Simulation summary

crystal & space group & system & method & remark & result \\
\hline
wurtzite BeO & P63mc, no. 186 & Mg at the Be position, defect charge of -2 & DFT-r2SCAN & - & smallest eigenvalue of the on-site force-constant matrix of Mg 17.2 eV/Å²; Mg self-force constant in the principal direction of intermediate stiffness 19.3 eV/Å²; on-site force constant of Mg along the stiffest direction 26.7 eV/Å² \\
gaseous Ir(acac)2 & - & name: bis(acetylacetonato)iridium & ωB97X-D3(BJ) & - & zero-point energy E_ZP 6.216 eV \\
Sn_Zn with added H near the a-Al2O3/a-InGaZn4O7 interface & - & distance from interface 1 into the amorphous InGaZn4O7: 2.3 Å & DFT-HSE06 & one site in one model & integrated spin density in charge state +2 1 Bohr magnetons; largest Hirshfeld atomic magnetic moment, on Sn, in charge state +2 0.32 Bohr magnetons \\
otherwise H-terminated Si(111) & - & band of the antisymmetric Si-Cl stretch of Cl bonded to Si (one mode per cell) at the reacting site after the step SiH2Cl2(g) → SiHCl2* + H* (at two neighbouring top atoms (bare Si and bare Si)), in-plane cell area of 1.2 nm² & r²SCAN+rVV10 & the product may have lower forms & harm. freq. 557 cm^-1 \\
gaseous ZrCp(OH)⁻ & - & quartet, anion of: (cyclopentadienyl)(hydroxo)zirconium & ωB97X-D3(BJ) & a ground state's spin is unsure & zero-point energy E_ZP 2.553 eV \\
GaN (space group P6_3mc) doped with 9.2×10²⁰ cm⁻³ of Te replacing 2.08% of the N atoms & - & neutral dopants in a periodic supercell, undoped r2SCAN lattice parameters, without SOC & HSE06 on r²SCAN geometries & this method missed its lab check & free-carrier optical mass for light polarised along c (rigid-band host, equal electron concentration) 0.376 m_e; optical effective mass normal to c of the undoped host at the same electron density in the rigid-band approximation 0.423 m_e \\
an isolated pair of neutral P and Ar atoms & - & lowest electronic state found, relative to the separate atoms & scalar-relativistic LDA & not checked against measurements & pair potential V(r) at r = 2.8 Å 0.115 eV; pair potential V(r) at r = 3 Å 0.012 eV; pair potential V(r) at r = 3.25 Å -0.036 eV; pair potential V(r) at r = 3.5 Å -0.045 eV \\
Cl-precovered Mo(110) (8.0 Cl per nm²) with adsorbed HCOOH & - & in-plane cell area 1.12 nm² & rev-vdW-DF2 & - & shortest O–Mo bond length between adsorbate and surface 2.09 Å; shortest C–Mo bond length between adsorbate and surface 2.31 Å; longest O–C bond in the adsorbed species 1.47 Å; internal C-H bond length of the adsorbate 1.10 Å; internal O-H bond length of the adsorbate 0.99 Å \\
the reaction SiH2Br* → SiH2* + Br* on Si-terminated TiSi(210) (axes b < c < a) & - & - & harmonic transition-state theory on r²SCAN+rVV10//rev-vdW-DF2 & the same calculation in rev-vdW-DF2 missed its lab check on barriers & 200 °C forward rate constant, log10(k/s⁻¹) 11.7; 300 °C forward rate constant, log10(k/s⁻¹) 11.9; 400 °C forward rate constant, log10(k/s⁻¹) 12.0; log10 k_b (s⁻¹ per site, unit coverages) at 300 °C 10.6 \\
electron-induced ion-pair dissociation of gaseous InCl2(OH2) into H2O⁺ and InCl2⁻ & - & - & ωB97M-V//ωB97X-D3(BJ) & not checked against measurements & thermochemical threshold at 0 K 9.80 eV \\
amorphous In-Zn oxide (In:Zn = 1:3) & - & O atom (neighbours Zn at 1.94 Å (which has 5 O), Zn at 1.99 Å (4 O), Zn at 2.00 Å (4 O), Zn at 2.01 Å (4 O)), defect-free, quenched sample 3 & HSE06 ΔSCF on r²SCAN geometries & not checked against measurements; a learned potential made the glass & XPS chemical shift ΔE_b of the O 1s level relative to its mean in the defect-free film 0.39 eV \\
bare RuAl (110) substrate & - & surface Al atom (bonded to 6 Ru and 3 Al, and to Cl of the adsorbate; level with the adsorbate-free surface's top heavy atom; one of 2 alike) beside reacted SiMe2Cl2 (split into C2H6Si (on Ru) and 2 × Cl (on Al and Ru)), adsorbate coverage of 1.00 per nm² & PBEsol ΔSCF on r²SCAN+rVV10 geometries & its lab check passed, but had no case like this; its calibration, in a metal, may not carry over; other products may be lower & Al 2p3/2 binding energy (referenced to the Fermi level, calibrated to one measured line) 72.27 eV \\
vacancy-compensated Sc-doped Pca2₁ Hf0.5Zr0.5O2, Sc on 6.25% of cation sites and vacancies on 1.56% of O sites & - & (111) layer under equibiaxial strain of -2%, one Hf15Zr15Sc2O63 special quasi-random cell, domain-wall-free switching with interchange of spacer and polar sublayers & r²SCAN+rVV10 & this method missed its lab check; real films switch at far lower fields & intrinsic E_c from the steepest slope of the path (forward) 10.0 MV/cm; intrinsic coercive field from the maximum slope of the switching path, backward 9.1 MV/cm \\
F on O's site in amorphous InGaZnO4 (cooled at 270 K/ps) & - & at an O site originally bonded to Ga at 1.80 Å, In at 2.16 Å, In at 2.17 Å, Fermi level at the conduction band minimum, against ½F2 and ½O2 & DFT-r2SCAN & a learned potential made the glass; not checked against measurements; one site in one model & formation energy in charge state +1 -0.70 eV \\
gaseous WH3⁻ & - & anion of: tungsten trihydride & ωB97M-V//ωB97X-D3(BJ) & - & ground-state spin multiplicity (2S + 1) 5 \\
amorphous AlOF & - & reaction Al* + F* + SiI4(g) → AlI* + SiFI3(g) at a top Al atom (originally bonded to 4 F and 2 O), in a rebuilt form of the surface, 1.39 nm² cell & RPBE//r²SCAN+rVV10 & not checked against measurements; one site of one small amorphous model & reaction energy of the ligand uptake step 0.16 eV \\